DFT results

borophosphosilicate glass with three B and two P to 14 Si (modelled as Si28B6P4O75), reaction P-O + H2O → P-OH + H-O of one molecule with one P-O bond, at one 1.56 Å bond picked as typical, with the attacked P bonded to 4 O, and the leaving O to 1 P and 1 Si at an angle of 151° to the bond by rev-vdW-DF2 on r²SCAN+rVV10 geometries (remark: not checked against measurements; the glass is a bond-switching model; other bonds change too) -> reactant complex energy with respect to the isolated molecule and the empty glass -0.95 eV
Ta(NMe2)5 adsorbed on hydroxylated monoclinic HfO2(-111), with 2.3 terminal OH, 2.3 bridging OH and 2.3 H2O per nm², coverage 0.76 × 10¹⁴ cm⁻², molecular state by ωB97M-V//r²SCAN+rVV10 (remark: not checked against measurements) -> Ead (negative values indicate attraction to the surface) -1.00 eV